{"compound": "ordered Ga0.75Al0.25Se0.5S0.5", "space_group": "P3m1", "system": "Ga_{Al}^{0} center, 32-site supercell", "method": "HSE06+D3(BJ)", "calculated largest energy gap near the Fermi level [eV]": 1.996, "calculated gap between the highest occupied and lowest unoccupied levels [eV]": 1.996}
{"compound": "ordered PbS0.75Te0.25", "space_group": "Cmmm", "system": "As_{S} center (site 2 of 2), 1 of 12 replaced", "method": "HSE06", "calculated largest energy gap near the Fermi level [eV]": 0.319, "calculated gap between the highest occupied and lowest unoccupied levels [eV]": 0.000}